Calculated properties

With OFR2, we obtain for Ca₂InSn (#123) a N(E) within ~0.2 eV of EF of 0.335 states/eV per atom.

With DFT (r2SCAN), we obtain for GeSi₃ (#148) (+0.5% [0001] uniaxial strain) a N(E) within ~0.2 eV of EF of 0.065 states/eV per atom, an energy difference ΔE with respect to the unstrained lattice of 0.208 meV per atom and a uniaxial tensile stress (negative in compression) of 0.784 GPa.

With rSCAN, we obtain for In2Al3As3Bi2 (R3m) (on the lattice of In2Al3As3Sb2) a N(E) within ~0.2 eV of EF of 0.089 states/eV per atom.

Calculations on VGe2 (I4/mmm) (+5.4% shear strain between [001] and [110]) with WC yield a N(E) within ~0.2 eV of EF of 0.445 states/eV per atom and a Fermi-surface average of vF of 4.662 10⁵ m/s.

With LDA+U, we obtain for HfNbF₆ (#225) (remark: doubtful: a missing or small moment may come from starting with too little spin, or none) a N(E) within ~0.2 eV of EF of 1.263 states/eV per atom.

Calculations on Ca₃Zn (#221) with vdW-DF3-opt1 yield a N(E) within ~0.2 eV of EF of 1.326 states/eV per atom.

With DFT (r2SCAN), we obtain for TiWRuC (#187) a N(E) within ~0.2 eV of EF of 0.483 states/eV per atom.

With r²SCAN+rVV10, we obtain for Ni2Te (Cmcm) a N(E) within ~0.2 eV of EF of 1.060 states/eV per atom.

Calculations on C15 GdNi₂ with DFT (r2SCAN) yield a N(E) within ~0.2 eV of EF of 0.463 states/eV per atom and a maximum local spin moment of 7.089 μ_B.

Calculations on Hf₄N (#221) (ε = -2.25% along [001], all other strain components zero) with revTPSS yield a N(E) within ~0.2 eV of EF of 0.844 states/eV per atom, an energy difference ΔE with respect to the unstrained lattice of 7.491 meV per atom and a uniaxial tensile stress (negative in compression) of -6.269 GPa.

With DFT (r2SCAN), we obtain for LaCr₂Si₂C (#123) (+0.5% [001] uniaxial strain) a N(E) within ~0.2 eV of EF of 0.569 states/eV per atom, an energy difference ΔE with respect to the unstrained lattice of 0.295 meV per atom and a uniaxial tensile stress (negative in compression) of 1.239 GPa.

Calculations on AuIn₂ (#123) (lattice fixed to that of PdIn₂) with optB88-vdW yield a N(E) within ~0.2 eV of EF of 0.299 states/eV per atom.

Calculations on ZrRuZnIn (#216) with DFT (LDA) yield a N(E) within ~0.2 eV of EF of 0.843 states/eV per atom and a Fermi-surface average of vF of 3.138 10⁵ m/s.

Calculations on TiTa4 (R-3m) with hybrid DFT (HSE06) yield a N(E) within ~0.2 eV of EF of 1.153 states/eV per atom.

Calculations on ZrTa₂C (#65) (ε_biax = +1% in the (001) plane) with hybrid DFT (HSE06) yield a N(E) within ~0.2 eV of EF of 0.501 states/eV per atom, a Fermi-surface average of vF of 4.189 10⁵ m/s, an energy difference ΔE with respect to the unstrained lattice of 4.536 meV per atom and an average in-plane stress (tensile positive) of 4.415 GPa.

With optPBE-vdW, we obtain for Ti₃NiN (#63) a N(E) within ~0.2 eV of EF of 0.650 states/eV per atom.

Calculations on Cu2HgSiSeTe3 (Cm) (-1.2% uniaxial strain along [100]) with DFT (LDA) yield a N(E) within ~0.2 eV of EF of 0.032 states/eV per atom.

Calculations on Si₅CGe₄ (#160) (-3% [0001] uniaxial strain) with r²SCAN+SOC yield a N(E) within ~0.2 eV of EF of 0.051 states/eV per atom.

Calculations on Al₄NAs₃ (#38) with DFT-PBEsol (remark: doubtful: the average over energy may be far from the value at the Fermi level itself, and can even change the other way) yield a N(E) within ~0.2 eV of EF of 0.136 states/eV per atom.

With rev-vdW-DF2, we obtain for TiNb2CN2 (Cm) a N(E) within ~0.2 eV of EF of 0.611 states/eV per atom.

With LAK, we obtain for Ni2AuZn (Cmmm) (remark: doubtful: the average over energy may be far from the value at the Fermi level itself, and can even change the other way) a N(E) within ~0.2 eV of EF of 0.614 states/eV per atom.

Calculations on Hf₃TiP₄ (#156) with DFT (r2SCAN) yield a N(E) within ~0.2 eV of EF of 0.289 states/eV per atom.

With DFT (r2SCAN), we obtain for Hf2CoCuGe2 (P3m1) a N(E) within ~0.2 eV of EF of 0.238 states/eV per atom.

With DFT (r2SCAN), we obtain for WB (Cmcm) (on the lattice of CrB) a N(E) within ~0.2 eV of EF of 0.280 states/eV per atom and a Fermi-surface average of vF of 8.878 10⁵ m/s.